formula, symmetry, case, theory, result
hexagonal cobalt cyanamide, "P63/mmc, hexagonal", -, r²SCAN, net magnetization 0.00 μ_B/atom
hexagonal zinc telluride, "P6422, hexagonal", interstitial Ni atom (Ni_i), "r2SCAN+rVV10, against HSE06's band edges", "donor level below the CBM 1.04 eV; deepest defect energy level (above the VBM or below the CBM, whichever is closer) 0.39 eV"